Computed values

1. amorphous gallium-zinc oxide (2:1 Ga:Zn), Ga atom (neighbours O at 1.84, 1.89, 1.91 and 1.94 Å; nearest metal Zn at 2.98 Å; 4.87 Å from the defect) at an O vacancy (charge +1; the missing O was bonded to 2 Ga and 1 Zn; nearest metals Ga at 1.9 Å, Zn at 2.5 Å, Zn at 2.9 Å, Ga at 3.2 Å and Ga at 3.5 Å): HSE06 on r2SCAN geometries (remark: not checked against measurements; a learned potential made the glass; this method's Ga and In couplings were 30 to 70% too small in two measured radicals; the isotropic part lacks core polarization; this form is never the stable one in HSE06) ⁶⁹Ga Fermi-contact hyperfine constant 58.9 MHz, smallest-magnitude ⁶⁹Ga A-tensor principal value 56.5 MHz, intermediate-magnitude principal component of the gallium-69 hyperfine interaction 56.8 MHz, ⁶⁹Ga hyperfine tensor eigenvalue of greatest magnitude 63.3 MHz
2. InGaZnO₄ (amorphous), Ga atom (neighbours O at 1.88, 1.92, 1.98, 2.03 and 2.04 Å; nearest metal Zn at 3.06 Å; 5.62 Å from the defect) at an O vacancy with one H 2.5 Å away (charge 0; as H on metal; the missing O was bonded to 2 In and 2 Zn; the metals nearest to the vacant site are In at 2.3 Å, Zn at 2.4 Å, Zn at 2.4 Å, In at 2.8 Å and Zn at 2.9 Å): HSE06 on r2SCAN geometries (remark: not checked against measurements; a learned potential made the glass; it may ionize in a larger cell; this method's Ga and In couplings were 30 to 70% too small in two measured radicals; the isotropic part lacks core polarization; this form is never the stable one in HSE06) ⁶⁹Ga Fermi-contact hyperfine constant 166 MHz, smallest-magnitude ⁶⁹Ga A-tensor principal value 162 MHz, intermediate-magnitude principal component of the gallium-69 hyperfine interaction 163 MHz, ⁶⁹Ga hyperfine tensor eigenvalue of greatest magnitude 172 MHz
3. amorphous mixed oxide of indium, gallium and zinc in the atomic proportions 3:2:1, Ga atom (neighbours O at 1.90, 1.94, 1.96 and 1.97 Å; nearest metal In at 2.94 Å; 1.96 Å from the defect) at an O vacancy with one H 2.8 Å away (charge 0; as H on metal; the missing O was bonded to 1 In, 1 Ga and 2 Zn; the metals nearest to the vacant site are Ga at 2.0 Å, In at 2.0 Å, Zn at 2.2 Å, Zn at 2.5 Å and In at 3.6 Å): r2SCAN (remark: not checked against measurements; a learned potential made the glass; it may ionize in a larger cell; this method's Ga and In couplings were 30 to 70% too small in two measured radicals; the isotropic part lacks core polarization; this form is never the stable one in HSE06) ⁶⁹Ga Fermi-contact hyperfine constant 781 MHz, smallest-magnitude ⁶⁹Ga A-tensor principal value 751 MHz, intermediate-magnitude principal component of the gallium-69 hyperfine interaction 752 MHz, ⁶⁹Ga hyperfine tensor eigenvalue of greatest magnitude 839 MHz
4. amorphous In-Ga-Zn oxide (In:Ga:Zn = 1:4:1), Ga atom (neighbours O at 1.84, 1.86, 1.88 and 1.89 Å; nearest metal Ga at 3.14 Å; 4.95 Å from the defect) at an O vacancy with one H 3.0 Å away (charge 0; as a hydroxyl; the missing O was bonded to 1 In and 2 Ga; the metals nearest to the vacant site are Ga at 1.4 Å, In at 1.7 Å, Ga at 1.7 Å, Ga at 3.3 Å and Ga at 3.4 Å): r2SCAN (remark: not checked against measurements; a learned potential made the glass; it may ionize in a larger cell; this method's Ga and In couplings were 30 to 70% too small in two measured radicals; the isotropic part lacks core polarization) ⁶⁹Ga Fermi-contact hyperfine constant 248 MHz, smallest-magnitude ⁶⁹Ga A-tensor principal value 244 MHz, intermediate-magnitude principal component of the gallium-69 hyperfine interaction 244 MHz, ⁶⁹Ga hyperfine tensor eigenvalue of greatest magnitude 257 MHz
5. amorphous indium-gallium oxide (1:2 In:Ga), Ga atom (neighbours O at 1.80, 1.87 and 1.96 Å; nearest metal Ga at 2.86 Å; 4.01 Å from the defect) with the most spin in its sphere at an O vacancy holding one H (charge 0; as H on metal; the missing O was bonded to 2 In and 2 Ga; nearest metals Ga at 1.7 Å, Ga at 2.3 Å, In at 2.4 Å, In at 2.6 Å and Ga at 3.6 Å): HSE06 on r2SCAN geometries (remark: not checked against measurements; a learned potential made the glass; it may ionize in a larger cell; this method's Ga and In couplings were 30 to 70% too small in two measured radicals; the isotropic part lacks core polarization; this form is never the stable one in HSE06) ⁶⁹Ga Fermi-contact hyperfine constant 3146 MHz, smallest-magnitude ⁶⁹Ga A-tensor principal value 3081 MHz, intermediate-magnitude principal component of the gallium-69 hyperfine interaction 3084 MHz, ⁶⁹Ga hyperfine tensor eigenvalue of greatest magnitude 3272 MHz
6. Ga₂O₃ (amorphous), Ga atom (neighbours O at 1.85 and 1.88 Å; H at 1.71 Å; nearest metal Ga at 3.01 Å; 1.71 Å from the defect) with the most spin in its sphere at an O vacancy holding one H (charge 0; as H on metal; the missing O was bonded to 3 Ga; nearest metals Ga at 1.9 Å, Ga at 2.2 Å, Ga at 2.3 Å, Ga at 3.0 Å and Ga at 3.5 Å): LAK on r2SCAN geometries (remark: not checked against measurements; a learned potential made the glass; the isotropic part lacks core polarization; this form is never the stable one in HSE06) ⁶⁹Ga Fermi-contact hyperfine constant 4495 MHz, smallest-magnitude ⁶⁹Ga A-tensor principal value 4413 MHz, intermediate-magnitude principal component of the gallium-69 hyperfine interaction 4413 MHz, ⁶⁹Ga hyperfine tensor eigenvalue of greatest magnitude 4660 MHz
7. amorphous gallium-zinc oxide (1:1 Ga:Zn), Ga atom (neighbours O at 1.84, 1.84 and 1.87 Å; nearest metal Ga at 3.02 Å; 2.84 Å from the defect) with the most spin in its sphere at an O vacancy holding one H (charge 0; as H on metal; the missing O was bonded to 2 Ga and 2 Zn; nearest metals Zn at 1.8 Å, Ga at 2.1 Å, Zn at 2.6 Å, Ga at 2.8 Å and Zn at 3.1 Å): LAK on r2SCAN geometries (remark: not checked against measurements; a learned potential made the glass; it may ionize in a larger cell; the isotropic part lacks core polarization; this form is never the stable one in HSE06) ⁶⁹Ga Fermi-contact hyperfine constant 2674 MHz, smallest-magnitude ⁶⁹Ga A-tensor principal value 2612 MHz, intermediate-magnitude principal component of the gallium-69 hyperfine interaction 2613 MHz, ⁶⁹Ga hyperfine tensor eigenvalue of greatest magnitude 2799 MHz
8. amorphous indium-gallium oxide (1:5 In:Ga), Ga atom (neighbours O at 1.84, 1.88, 1.94, 1.95 and 2.30 Å; nearest metal Ga at 2.81 Å; 4.32 Å from the defect) at an O vacancy with one H 3.0 Å away (charge 0; as H on metal; the missing O was bonded to 3 Ga; the metals nearest to the vacant site are Ga at 1.6 Å, Ga at 1.8 Å, Ga at 2.2 Å, Ga at 3.5 Å and Ga at 3.5 Å): LAK on r2SCAN geometries (remark: not checked against measurements; a learned potential made the glass; the isotropic part lacks core polarization; this form is never the stable one in HSE06) ⁶⁹Ga Fermi-contact hyperfine constant 68.4 MHz, smallest-magnitude ⁶⁹Ga A-tensor principal value 65.7 MHz, intermediate-magnitude principal component of the gallium-69 hyperfine interaction 66.2 MHz, ⁶⁹Ga hyperfine tensor eigenvalue of greatest magnitude 73.3 MHz
9. amorphous In-Ga-Zn oxide (In:Ga:Zn = 1:3:2), Ga atom (neighbours O at 1.84, 1.84 and 1.90 Å; nearest metal Ga at 2.73 Å; 2.52 Å from the defect) with the most spin in its sphere at an O vacancy (charge +1; the missing O was bonded to 3 Ga; nearest metals Ga at 2.1 Å, Ga at 2.5 Å, Ga at 2.6 Å, Zn at 2.7 Å and Ga at 3.5 Å): HSE06 on r2SCAN geometries (remark: not checked against measurements; a learned potential made the glass; this method's Ga and In couplings were 30 to 70% too small in two measured radicals; the isotropic part lacks core polarization; this form is never the stable one in HSE06) ⁶⁹Ga Fermi-contact hyperfine constant 1987 MHz, smallest-magnitude ⁶⁹Ga A-tensor principal value 1918 MHz, intermediate-magnitude principal component of the gallium-69 hyperfine interaction 1920 MHz, ⁶⁹Ga hyperfine tensor eigenvalue of greatest magnitude 2123 MHz